CdZn3S2Se2 (R3m, no. 160) was studied in Stillinger-Weber (force field) (remark: without LO-TO splitting), where its highest zone-center phonon frequency equals 448 cm-1.
anatase TiO2 (I4_1/amd, no. 141) was studied in PBEsol0, where its computed smallest direct gap equals 4.520 eV. In the lab, it shows a smallest direct gap of 3.5 eV (anatase).